{"formula": "Al", "sg": "Fm-3m, No. 225", "case": "stretched equally in all directions within (100), thickness unconstrained", "xc": "r²SCAN", "Al–Al bond length (most elongated bond, biaxial strain ε = 9%) [Å]": 3.074, "Al–Al bond length (most elongated bond, biaxial strain ε = 9.5%) [Å]": 3.088, "Al–Al bond length (most elongated bond, biaxial strain ε = 10%) [Å]": 3.102}